At the DD-r2SCAN level, a hafnium-site vacancy adjacent to substitutional tantalum on the hafnium site (VHf–TaHf) in ordered Hf₀.₅Zr₀.₅O₂ [No. 7] (ordered alloy, lowest-energy configuration for each charge state) (remark: not checked against measurements) shows a transition level (1-/3-) above Ev of 2.08 eV, a pressure coefficient of ε(-1/-3) − EV of 15 meV/GPa and a pressure coefficient of the (-1/-3) transition level relative to the conduction band, as depth below the CBM of -1 meV/GPa.